Computed values

Q: What does r2SCAN give for ordered SrGa<sub>2.5</sub>Al<sub>1.5</sub> (space group Ibam, orthorhombic)?
A: The mean Bader charge on strontium atoms is 1.36 e, the mean Bader charge on gallium atoms is -1.10 e and the mean Bader charge on aluminum atoms is 0.93 e.

Q: What does r2SCAN give for the zinc chromium selenide ZnCr<sub>2</sub>Se<sub>4</sub> (space group Fd-3m, cubic)?
A: The mean Bader charge on zinc atoms is 0.85 e, the mean Bader charge on chromium atoms is 1.29 e and the mean Bader charge on selenium atoms is -0.85 e.

Q: What does r2SCAN give for the calcium iridium phosphide Ca<sub>2</sub>Ir<sub>2</sub>P (space group C2/c, monoclinic)?
A: The mean Bader charge on calcium atoms is 1.36 e, the mean Bader charge on iridium atoms is -1.19 e and the mean Bader charge on phosphorus atoms is -0.35 e.

Q: What does r2SCAN+rVV10 give for HgBe2In2I6 (space group P-1)?
A: The mean Bader charge on mercury atoms is -0.06 e, the mean Bader charge on beryllium atoms is 1.62 e, the mean Bader charge on indium atoms is 0.67 e and the mean Bader charge on iodine atoms is -0.75 e.

Task: estimate the r2SCAN+U result for NiCs<sub>2</sub>AtO<sub>6</sub> (space group C2/m, monoclinic).
Answer: mean Bader charge on cesium atoms 0.90 e, mean Bader charge on nickel atoms 1.38 e, mean Bader charge on astatine atoms 3.16 e and mean Bader charge on oxygen atoms -1.06 e

Q: What does r2SCAN give for the yttrium scandium nickel antimonide YScNi<sub>2</sub>Sb<sub>2</sub> (space group Pm, monoclinic)?
A: The mean Bader charge on yttrium atoms is 1.62 e, the mean Bader charge on scandium atoms is 1.55 e, the mean Bader charge on nickel atoms is -0.80 e and the mean Bader charge on antimony atoms is -0.79 e.

Task: estimate the r2SCAN result for Ni3Bi2S2 (space group R-3m).
Answer: mean Bader charge on nickel atoms 0.16 e, mean Bader charge on bismuth atoms 0.52 e and mean Bader charge on sulfur atoms -0.76 e

Q: What does r2SCAN give for Rb2KAl3F12 (space group R-3m)?
A: The mean Bader charge on rubidium atoms is 0.93 e, the mean Bader charge on potassium atoms is 0.90 e, the mean Bader charge on aluminum atoms is 2.64 e and the mean Bader charge on fluorine atoms is -0.89 e.

Task: estimate the r2SCAN+rVV10 result for the thallium lanthanum titanium oxide TlLaTiO<sub>4</sub> (space group P4/nmm, tetragonal).
Answer: mean Bader charge on thallium atoms 0.74 e, mean Bader charge on lanthanum atoms 2.12 e, mean Bader charge on titanium atoms 2.28 e and mean Bader charge on oxygen atoms -1.28 e

Q: What does r2SCAN give for Y2AcS4 (space group Cmcm)?
A: The mean Bader charge on yttrium atoms is 1.92 e, the mean Bader charge on actinium atoms is 2.01 e and the mean Bader charge on sulfur atoms is -1.46 e.

Q: What does r2SCAN give for the palladium tin antimonide Pd<sub>4</sub>SnSb<sub>3</sub> (space group Imm2, orthorhombic)?
A: The mean Bader charge on palladium atoms is -0.46 e, the mean Bader charge on tin atoms is 0.67 e and the mean Bader charge on antimony atoms is 0.39 e.

Q: What does r2SCAN give for PaRuZn2 (space group P21/m)?
A: The mean Bader charge on protactinium atoms is 1.40 e, the mean Bader charge on ruthenium atoms is -0.96 e and the mean Bader charge on zinc atoms is -0.22 e.

Task: estimate the r2SCAN result for the Ba-Sr-Pd compound Ba<sub>4</sub>SrPd<sub>2</sub> (space group Ima2, orthorhombic).
Answer: mean Bader charge on barium atoms 0.81 e, mean Bader charge on strontium atoms 0.41 e and mean Bader charge on palladium atoms -1.83 e

Q: What does r2SCAN+rVV10 give for the silver cobalt telluride AgCoTe<sub>2</sub> (space group R-3m, rhombohedral)?
A: The mean Bader charge on silver atoms is 0.08 e, the mean Bader charge on cobalt atoms is 0.19 e and the mean Bader charge on tellurium atoms is -0.13 e.

Task: estimate the r2SCAN+U result for the sodium titanium vanadium oxide Na<sub>2</sub>TiV<sub>2</sub>O<sub>6</sub> (space group C2/m, monoclinic).
Answer: mean Bader charge on sodium atoms 0.88 e, mean Bader charge on titanium atoms 2.35 e, mean Bader charge on vanadium atoms 1.91 e and mean Bader charge on oxygen atoms -1.32 e

Task: estimate the r2SCAN result for Ca4ScPd5 (space group P4/mmm).
Answer: mean Bader charge on calcium atoms 1.33 e, mean Bader charge on scandium atoms 1.61 e and mean Bader charge on palladium atoms -1.38 e

Q: What does r2SCAN give for the sodium strontium technetium oxide Na<sub>3</sub>Sr<sub>2</sub>TcO<sub>6</sub> (space group C2/m, monoclinic)?
A: The mean Bader charge on sodium atoms is 0.87 e, the mean Bader charge on strontium atoms is 1.55 e, the mean Bader charge on technetium atoms is 2.26 e and the mean Bader charge on oxygen atoms is -1.33 e.

Q: What does r2SCAN give for the Sc-Cd compound ScCd<sub>7</sub> (space group Cmcm, orthorhombic)?
A: The mean Bader charge on scandium atoms is 1.43 e and the mean Bader charge on cadmium atoms is -0.20 e.

Q: What does r2SCAN+U+rVV10 give for CoAs<sub>2</sub>F<sub>12</sub> (space group P-1, triclinic)?
A: The mean Bader charge on cobalt atoms is 1.62 e, the mean Bader charge on arsenic atoms is 3.26 e and the mean Bader charge on fluorine atoms is -0.68 e.

Task: estimate the r2SCAN result for the lanthanum palladium tin boride La<sub>2</sub>Pd<sub>6</sub>SnB (space group R-3m, rhombohedral).
Answer: mean Bader charge on lanthanum atoms 1.62 e, mean Bader charge on palladium atoms -0.57 e, mean Bader charge on tin atoms -0.01 e and mean Bader charge on boron atoms 0.19 e

Q: What does r2SCAN+rVV10 give for the thallium americium selenide Tl<sub>3</sub>AmSe<sub>3</sub> (space group P2<sub>1</sub>/m, monoclinic)?
A: The mean Bader charge on thallium atoms is 0.48 e, the mean Bader charge on americium atoms is 1.60 e and the mean Bader charge on selenium atoms is -1.01 e.

Q: What does r2SCAN give for the Au-Al compound AuAl<sub>7</sub> (space group Fm-3m, cubic)?
A: The mean Bader charge on gold atoms is -2.36 e and the mean Bader charge on aluminum atoms is 0.34 e.

Task: estimate the r2SCAN+rVV10 result for C19H16ClNO2 (space group P-1).
Answer: mean Bader charge on carbon atoms 0.16 e, mean Bader charge on hydrogen atoms 0.06 e, mean Bader charge on oxygen atoms -1.19 e, mean Bader charge on nitrogen atoms -1.28 e and mean Bader charge on chlorine atoms -0.26 e

Task: estimate the r2SCAN result for the calcium ruthenium oxide CaRuO<sub>3</sub> (space group Cmcm, orthorhombic).
Answer: mean Bader charge on calcium atoms 1.58 e, mean Bader charge on ruthenium atoms 1.81 e and mean Bader charge on oxygen atoms -1.13 e

Q: What does r2SCAN give for the strontium lanthanum silicide SrLa<sub>2</sub>Si<sub>6</sub> (space group P6/mmm, hexagonal)?
A: The mean Bader charge on strontium atoms is 1.32 e, the mean Bader charge on lanthanum atoms is 1.41 e and the mean Bader charge on silicon atoms is -0.69 e.

Task: estimate the r2SCAN+rVV10 result for C<sub>14</sub>H<sub>15</sub>F<sub>6</sub>IrO (space group P-1, triclinic).
Answer: mean Bader charge on iridium atoms 0.64 e, mean Bader charge on hydrogen atoms 0.04 e, mean Bader charge on carbon atoms 0.28 e, mean Bader charge on oxygen atoms -1.20 e and mean Bader charge on fluorine atoms -0.67 e

Q: What does r2SCAN give for the lithium tin fluoride LiSn<sub>2</sub>F<sub>5</sub> (space group Cc, monoclinic)?
A: The mean Bader charge on lithium atoms is 0.92 e, the mean Bader charge on tin atoms is 1.59 e and the mean Bader charge on fluorine atoms is -0.82 e.

Q: What does r2SCAN give for the Ti-Co-Sn compound Ti<sub>2</sub>Co<sub>2</sub>Sn (space group R-3m, rhombohedral)?
A: The mean Bader charge on titanium atoms is 1.10 e, the mean Bader charge on cobalt atoms is -0.83 e and the mean Bader charge on tin atoms is -0.54 e.

Task: estimate the r2SCAN+rVV10 result for the barium palladium antimonide Ba<sub>3</sub>Pd<sub>2</sub>Sb<sub>4</sub> (space group C2/m, monoclinic).
Answer: mean Bader charge on barium atoms 1.31 e, mean Bader charge on palladium atoms -0.73 e and mean Bader charge on antimony atoms -0.62 e

Task: estimate the r2SCAN result for the sodium platinum rhodium selenide Na<sub>2</sub>PtRh<sub>2</sub>Se<sub>6</sub> (space group C2/m, monoclinic).
Answer: mean Bader charge on sodium atoms 0.86 e, mean Bader charge on platinum atoms 0.21 e, mean Bader charge on rhodium atoms 0.38 e and mean Bader charge on selenium atoms -0.45 e

Task: estimate the r2SCAN result for the lanthanum platinum indium germanide La<sub>3</sub>PtIn<sub>3</sub>Ge<sub>2</sub> (space group P-62m, hexagonal).
Answer: mean Bader charge on lanthanum atoms 1.41 e, mean Bader charge on platinum atoms -1.55 e, mean Bader charge on indium atoms 0.01 e and mean Bader charge on germanium atoms -1.35 e

Q: What does r2SCAN+U give for MnSb<sub>3</sub>P<sub>4</sub>O<sub>16</sub> (space group Pm, monoclinic)?
A: The mean Bader charge on manganese atoms is 1.86 e, the mean Bader charge on antimony atoms is 2.16 e, the mean Bader charge on phosphorus atoms is 3.87 e and the mean Bader charge on oxygen atoms is -1.49 e.